Computed values

crystal  space group  experimental value  method  remark  result
orthorhombic chromium vanadate (CrVO$_4$)  Cmmm, no. 65  CrVO4 (CrVO4 type, Cmcm): ordered moment = 2.1 μB (for Cr, neutron diffraction)  r2SCAN+U  -  largest atom-resolved magnetic moment 2.21 μ_B; magnetisation μ$_{0M}$ 0.60 T; magnitude of the spin polarization at the Fermi level 100 %; ferromagnetic stabilization energy relative to the lowest competing magnetic order 17 meV per magnetic atom
cubic nickel orthotitanate (Ni$_2$TiO$_4$)  Fd-3m, no. 227  -  r2SCAN+U  -  largest atom-resolved magnetic moment 1.69 μ_B; magnetisation μ$_{0M}$ 0.64 T; ferromagnetic stabilization energy relative to the lowest competing magnetic order 1 meV per magnetic atom
triclinic V$_3$SnO$_8$  P1, no. 1  -  r2SCAN+U  -  largest atom-resolved magnetic moment 0.85 μ_B; magnetisation μ$_{0M}$ 0.28 T; ferromagnetic stabilization energy relative to the lowest competing magnetic order 5 meV per magnetic atom
orthorhombic BeFeB  Pnma, no. 62  -  r2SCAN meta-GGA  -  largest atom-resolved magnetic moment 1.23 μ_B; magnetisation μ$_{0M}$ 0.00 T; magnitude of the spin polarization at the Fermi level 0.00 %; ferromagnetic stabilization energy relative to the lowest competing magnetic order -51 meV per magnetic atom
cubic CdGd$_2$Se$_4$  Fd-3m, no. 227  -  r2SCAN meta-GGA  -  largest atom-resolved magnetic moment 6.98 μ_B; magnetisation μ$_{0M}$ 0.00 T; ferromagnetic stabilization energy relative to the lowest competing magnetic order -2 meV per magnetic atom
tetragonal molybdenum iron boride (Mo$_2$FeB$_2$)  P4/mbm, no. 127  -  r2SCAN meta-GGA  -  largest atom-resolved magnetic moment 2.55 μ_B; magnetisation μ$_{0M}$ 0.00 T; magnitude of the spin polarization at the Fermi level 0.00 %; ferromagnetic stabilization energy relative to the lowest competing magnetic order -88 meV per magnetic atom
trigonal Ta$_2$FeS$_6$  P-31m, no. 162  -  r2SCAN+U  -  largest atom-resolved magnetic moment 3.51 μ_B; magnetisation μ$_{0M}$ 0.00 T; ferromagnetic stabilization energy relative to the lowest competing magnetic order -21 meV per magnetic atom
tetragonal Zn$_2$Pd$_5$Mn  I4/mmm, no. 139  -  r2SCAN meta-GGA  -  largest atom-resolved magnetic moment 4.27 μ_B; magnetisation μ$_{0M}$ 0.00 T; magnitude of the spin polarization at the Fermi level 0.00 %; ferromagnetic stabilization energy relative to the lowest competing magnetic order -23 meV per magnetic atom
cubic double perovskite OsCaBa$_2$O$_6$  -  -  r2SCAN meta-GGA  -  largest atom-resolved magnetic moment 0.90 μ_B; magnetisation μ$_{0M}$ 0.16 T; magnitude of the spin polarization at the Fermi level 100 %; ferromagnetic stabilization energy relative to the lowest competing magnetic order 5 meV per magnetic atom
triclinic Li$_8$Mn$_3$CrP$_6$O$_{24}$  P1, no. 1  -  r2SCAN+U  the magnetic order is undecided  largest atom-resolved magnetic moment 4.19 μ_B; magnetisation μ$_{0M}$ 0.02 T; ferromagnetic stabilization energy relative to the lowest competing magnetic order -1 meV per magnetic atom
orthorhombic cesium ruthenate (Cs$_2$RuO$_4$)  Pnma, no. 62  -  r2SCAN meta-GGA  -  largest atom-resolved magnetic moment 0.79 μ_B; magnetisation μ$_{0M}$ 0.00 T; ferromagnetic stabilization energy relative to the lowest competing magnetic order -3 meV per magnetic atom
orthorhombic PdMn$_2$B  Cmcm, no. 63  -  r2SCAN meta-GGA  -  largest atom-resolved magnetic moment 3.24 μ_B; magnetisation μ$_{0M}$ 0.00 T; magnitude of the spin polarization at the Fermi level 0.00 %; ferromagnetic stabilization energy relative to the lowest competing magnetic order -182 meV per magnetic atom